Calculated properties

| crystal | space group | case | theory | remark | result |
|---|---|---|---|---|---|
| sinoite (disilicon dinitride oxide) | - | Cu_{Si}, charge -1, spin 1, about C1 symmetry, nucleus: N with 2 Si at 1.67 Å and 1 Cu at 1.87 Å, 1.87 Å from the atom with the most spin | DD-PBE0 on HSE06 geometries | - | ¹⁴N isotropic hyperfine coupling constant 9.02 MHz; ¹⁴N anisotropic hyperfine constant b (A∥ = a + 2b) 4.46 MHz; e²Qq/h (¹⁴N) -1.74 MHz; site spin magnetisation (Voronoi-cell integration) 0.175 electrons |
| wurtzite GaN | P63mc | Al on Ga's site next to a vacancy of Ga, charge -2, spin 1/2, about C1 symmetry, nucleus: N with 4 Ga at 1.95 to 1.97 Å, 2.97 Å from the atom with the most spin | DD-PBE0 on HSE06 geometries | - | ¹⁴N isotropic hyperfine coupling constant 4.71 MHz; ¹⁴N anisotropic hyperfine constant b (A∥ = a + 2b) 2.04 MHz; e²Qq/h (¹⁴N) -0.08 MHz; site spin magnetisation (Voronoi-cell integration) 0.036 electrons |
| β-trisilicon tetranitride | - | O_{i}, charge -1, spin 1/2, about Cs symmetry, nucleus: N with 3 Si at 1.74 to 1.75 Å, 2.5 Å from the atom with the most spin | r2SCAN on HSE06 geometries | this charge is never the stable one; in a test radical the isotropic part was over 25% off the all-electron value | ¹⁴N isotropic hyperfine coupling constant 7.79 MHz; ¹⁴N anisotropic hyperfine constant b (A∥ = a + 2b) 4.09 MHz |
| BN | F-43m | C on B's site, charge 0, spin 1/2, about C3v symmetry, nucleus: N with 3 B at 1.49 Å, 2.04 Å from the atom with the most spin | r2SCAN on HSE06 geometries | this charge is never the stable one; in a test radical the isotropic part was over 25% off the all-electron value | ¹⁴N isotropic hyperfine coupling constant 79.6 MHz; ¹⁴N anisotropic hyperfine constant b (A∥ = a + 2b) 10.3 MHz |
| monoclinic zirconium(IV) oxide | P2_1/c, monoclinic | N_{O}, charge +2, spin 1/2, on the O site with 3 Zr at a mean 2.09 Å, about C1 symmetry, nucleus: N with 1 O at 1.38 Å and 2 Zr at 2.15 to 2.26 Å, part of the defect and with the most spin | DD-PBE0 on HSE06 geometries | - | ¹⁴N isotropic hyperfine coupling constant 30.2 MHz; ¹⁴N anisotropic hyperfine constant b (A∥ = a + 2b) 39.3 MHz; e²Qq/h (¹⁴N) -6.80 MHz; site spin magnetisation (Voronoi-cell integration) 0.765 electrons |
| sapphire (aluminum(III) oxide) | - | N_{i}, charge +1, spin 1, about C1 symmetry, nucleus: N with 1 O at 1.26 Å and 2 Al at 1.90 to 2.15 Å, part of the defect and with the most spin | DD-PBE0 on HSE06 geometries | a lower, rearranged state exists; the ground state is unsure | ¹⁴N isotropic hyperfine coupling constant 21.4 MHz; ¹⁴N anisotropic hyperfine constant b (A∥ = a + 2b) -18.1 MHz; e²Qq/h (¹⁴N) 2.37 MHz; site spin magnetisation (Voronoi-cell integration) 1.163 electrons |
| 2H-aluminium nitride | - | nearest-neighbor C_{N}–V_{N} pair, charge -1, spin 1/2, about Cs symmetry, nucleus: N with 4 Al at 1.87 to 1.90 Å, 1.9 Å from the atom with the most spin, mean of 2 alike | HSE06 | - | ¹⁴N isotropic hyperfine coupling constant 15.2 MHz; ¹⁴N anisotropic hyperfine constant b (A∥ = a + 2b) 1.52 MHz; e²Qq/h (¹⁴N) -0.13 MHz; quadrupole asymmetry parameter 0.69; site spin magnetisation (Voronoi-cell integration) 0.034 electrons; PAW-sphere s spin population of the atom 0.005 electrons |
| α-quartz SiO2 | P3221 | As on Si's site next to N on O's site, charge -1, spin 1/2, about C1 symmetry, nucleus: N with 1 Si at 1.64 Å and 1 As at 1.70 Å, part of the defect, 1.7 Å from the atom with the most spin | r2SCAN on HSE06 geometries | this charge is never the stable one; in a test radical the isotropic part was over 25% off the all-electron value | ¹⁴N isotropic hyperfine coupling constant 11.4 MHz; ¹⁴N anisotropic hyperfine constant b (A∥ = a + 2b) 6.32 MHz |
| C | Fd-3m | N on C's site next to a vacancy of C, charge -2, spin 1/2, about Cs symmetry, nucleus: N with 3 C at 1.46 Å, part of the defect, 2.73 Å from the atom with the most spin | HSE06 | - | ¹⁴N isotropic hyperfine coupling constant -2.59 MHz; ¹⁴N anisotropic hyperfine constant b (A∥ = a + 2b) -0.17 MHz; e²Qq/h (¹⁴N) -7.44 MHz; quadrupole asymmetry parameter 0.01; site spin magnetisation (Voronoi-cell integration) 0.005 electrons; PAW-sphere s spin population of the atom -0.001 electrons |
| wurtzite zinc monoxide | P6_3mc, hexagonal | nearest-neighbor N_{O}–V_{O} pair, charge +2, spin 1/2, about Cs symmetry, nucleus: N with 4 Zn at 1.88 to 2.07 Å, part of the defect and with the most spin | r2SCAN on HSE06 geometries | in a test radical the isotropic part was over 25% off the all-electron value | ¹⁴N isotropic hyperfine coupling constant 40.1 MHz; ¹⁴N anisotropic hyperfine constant b (A∥ = a + 2b) 27.8 MHz |
| monoclinic hafnium(IV) oxide | P2_1/c, monoclinic | nearest-neighbor Si_{Hf}–N_{i} pair, charge 0, spin 1/2, about C1 symmetry, nucleus: N with 1 O at 1.33 Å, 1 Si at 1.87 Å and 2 Hf at 2.32 to 2.77 Å, part of the defect and with the most spin | r2SCAN on HSE06 geometries | this charge is never the stable one; in a test radical the isotropic part was over 25% off the all-electron value | ¹⁴N isotropic hyperfine coupling constant 49.9 MHz; ¹⁴N anisotropic hyperfine constant b (A∥ = a + 2b) 37.8 MHz |
| β-gallium sesquioxide | C2/m, monoclinic | N_{i}, charge +2, spin 1/2, about C1 symmetry, nucleus: N with 2 O at 1.30 to 1.35 Å and 1 Ga at 1.98 Å, part of the defect and with the most spin | DD-PBE0 on HSE06 geometries | - | ¹⁴N isotropic hyperfine coupling constant 45.2 MHz; ¹⁴N anisotropic hyperfine constant b (A∥ = a + 2b) 39.8 MHz; e²Qq/h (¹⁴N) 4.98 MHz; site spin magnetisation (Voronoi-cell integration) 0.637 electrons |